Computed values

| crystal | case | method | remark | quadrupole coupling C_Q of ¹⁷O [MHz] | field-gradient asymmetry η |
|---|---|---|---|---|---|
| amorphous InGaZnO4 | O atom (bonded to 1 In, 1 Ga and 1 Zn; 3.74 Å from the defect) at an O vacancy holding one H (charge -1; as H on metal; the missing O was bonded to 2 In and 1 Ga; nearest metals Ga at 2.1 Å, Ga at 2.3 Å, In at 2.6 Å, In at 2.8 Å and In at 3.5 Å) | r²SCAN | such values missed their lab check; a learned potential made the glass; it may ionize in a larger cell; metals trap two of the electrons, and in HSE06 such forms are almost never as stable as charge +1 | 4.52 | 0.29 |